Task: estimate the HISS result for a (001)-oriented surface of CaMgS2 in No. 63 (slab thickness = 16.4 Å).
Answer: ionization energy 6.1 eV

Task: estimate the DFT-PBEsol result for Pb replacing Ag (Pb(Ag)) in SrAg2GaGe in No. 107 (1 out of 10).
Answer: substitution energy 0.2 eV

Q: What does r²SCAN+D3(BJ)-ATM give for indium in No. 139 (remark: doubtful)?
A: The density of states within about 0.4 eV of the Fermi level is 0.393 states/eV per atom.

Q: What does MACE-MPA-0 (machine-learned potential) give for PdAuSn in No. 107?
A: The formation energy is -0.3 eV/atom.

Task: estimate the DFT-PBEsol result for a (110)-oriented surface of barium hexafluorozirconate in No. 67 (slab thickness = 9.5 Å).
Answer: electron affinity 2.1 eV

Q: What does B1WC give for In replacing Mo (In(Mo)) (site 2 of 2) in Zn3Mo2O9 in No. 11 (1 out of 4)?
A: The theoretical widest gap near the Fermi level is 2.487 eV, the theoretical gap between filled and empty levels is 1.066 eV, the net spin moment of the cell is 3 μB and the largest spin moment on one atom is 0.756 μB.

Q: What does r²SCAN+SOC give for a (100)-oriented surface of MgAgCu2 in No. 139 (slab thickness = 3.8 Å)?
A: The density of states within about 0.2 eV of the Fermi level is 0.414 states/eV per atom.

Task: estimate the SevenNet-l3i5 (machine-learned potential) result for Co2PdNi6 in No. 12.
Answer: bulk modulus 222 GPa